Ca₃YZr₂N₆, (010)-cut slab, thickness ≈ 10 Å, indexed as {11-20} in the underlying hexagonal cell, Mg substituted for the outermost Ca / HSE / work function 4.92 eV
beta-As₂Te₃, 2D form, layer count 2 / HISS+SOC / CBM depth below vacuum 4.33 eV
TiNb3C2N2 [I4/mmm], (100) surface, 4.4 Å film / GGA-PBEsol / DOS near E_F (about ±0.2 eV) 0.603 states/eV per atom
monoclinic Cd₄SnSe₅ [C2/m, #12], Zn(Cd) (site 1 of 2), 1 of 12 replaced / HSE / DOS near E_F (about ±0.4 eV) 0.079 states/eV per atom
MnP-type IrSi / vdW-DF3-opt1 / DOS near E_F (about ±0.2 eV) 0.442 states/eV per atom
tetragonal CaCo₂SiP [I4mm, #107], (100) face, thickness t = 3.8 Å / HSE / DOS near E_F (about ±0.2 eV) 0.448 states/eV per atom
triclinic AlGa₂Se₃ [P1̄, #2] / DFT-LDA / mean atomic volume 23.7 Å3/atom
monoclinic NiAg₂Ir₄ [Cm, #8] / MS-PBEl (remark: doubtful: it includes the strain energy of another functional's geometry) / enthalpy of formation 0.43 eV per atom
rhombohedral Ba₂PtNi [R3m, #160] / HSE / calculated bandgap energy 0.00 eV
monoclinic SnSi₆ [C2/m, #12], neutral Liᵢ, Sn-rich case, periodic cell with 42 atoms / optB88-vdW (remark: doubtful: it includes the strain energy of another functional's geometry) / ΔE_f 0.22 eV
orthorhombic NaLiTe [Pnma, #62], (010) face, thickness t = 9.1 Å / HSE / valence band maximum below the vacuum level 5.06 eV
monoclinic Ba₂ZnNAs [P2₁/m, #11], (010) face, thickness t = 4.1 Å / GGA-PBEsol / surface energy γ 0.55 J/m2
tetragonal ordered In₀.₅Ga₀.₅Bi [I4̄2d, #122], (110) face, thickness t = 9.2 Å / DFT-LDA / valence band maximum below the vacuum level 4.20 eV
ordered Cs₀.₈K₀.₂H, (112̄0)-cut slab, about 9 Å thick, orientation given in the ordered crystal's axes, with lithium in place of the outermost cesium / GGA-PBEsol / valence band maximum below the vacuum level 3.95 eV
orthorhombic Ag₂HgGeS₂Se₂ [Fmm2, #42], (110) face, thickness t = 14.4 Å / PET-MAD-S 1.6 (machine-learned potential) / surface energy γ 0.42 J/m2
trigonal VNbCSn [P3̄m1, #164], neutral v(C) (next to 6 Nb), 32-atom supercell, elemental reference states / GGA-PBEsol (remark: doubtful) / ΔE_f 2.05 eV
rhombohedral Ti₂Pt₂GeSi [R3m, #160] / DFT-LDA / enthalpy of formation -0.95 eV per atom
Co2PdNi5 [R3m] / GGA-PBEsol / lowest zone-centre optic mode frequency (negative when imaginary) 56.54 cm-1
monoclinic CsAgAu₂Se₂ [C2/m, #12], neutral V(Au), 36 atoms/cell / HSE / calculated energy gap between occupied and unoccupied states 0.000 eV
tetragonal SrY₂Sn₉ [P4/mmm, #123], In(Sn) (site 1 of 4), 1 of 18 replaced / r2SCAN-L / DOS near E_F (about ±0.4 eV) 0.463 states/eV per atom
tetragonal InGe₃ [I4/mmm, #139] / r²SCAN (remark: doubtful: the cell and its end members may not have kept one structure) / mixing energy relative to In and Ge in the I4/mmm structure 23.09 meV per atom
1T-TiSSe, 2D form, thickness 1 layer / r²SCAN / calculated bandgap energy 0.00 eV
hexagonal Ti₄InN₂S [P6̄m2, #187], Cd(In), 1 of 4 replaced / DFT-LDA (remark: doubtful: it includes the strain energy of another functional's geometry) / substitutional energy 0.26 eV
Ba2CuO3 [Immm], (100) surface, 7.5 Å film / r2SCAN+rVV10 / surface energy γ 1.20 J/m2
hexagonal BaSr₂Au₆ [P6/mmm, #191], (101̄0) face, thickness t = 21.4 Å / r²SCAN (remark: doubtful) / DOS near E_F (about ±0.2 eV) 0.272 states/eV per atom
trigonal ordered Ta₀.₂Nb₁.₈C [P3m1, #156] / r²SCAN / cell parameter a 3.131 angstrom / unit-cell parameter c 24.90 angstrom
orthorhombic Ti₄CdAg [Pmmn, #59] / GGA-PBEsol / enthalpy of formation -0.08 eV per atom
tetragonal Pd₇InGe₂ [I4/mmm, #139], (100) face, thickness t = 4.0 Å / HSE / work function 4.67 eV
monoclinic BaLaCuS₃ [P2₁/m, #11], (010) face, thickness t = 8.1 Å / AM05 / CBM depth below vacuum 2.31 eV
Zr5Ru [P4/mmm], neutral Zr vacancy (site 2 of 3), 24-atom cell / r2SCAN+SOC / DOS near E_F (about ±0.4 eV) 1.095 states/eV per atom
ZnTe [P6422], Rh substituting for Zn, 1 in 12 / vdW-DF-cx (remark: doubtful: the moment doesn't fit the electron count, so bands are partly filled on this k-mesh) / total magnetic moment per cell 0.896 μ_B / max. atomic spin moment m_s 0.497 μ_B
BaCaCu2Si2 [P-3m1], (11-20) surface, 4.1 Å film / HSE / calculated bandgap energy 0.00 eV